Computed values

With perturbation theory (r2SCAN), we obtain for Bi2OS2 (#129) (temperature: 900, bands: hse06, carriers: holes, doping: 19) an optical dielectric constant (AMSET input) of 13.5.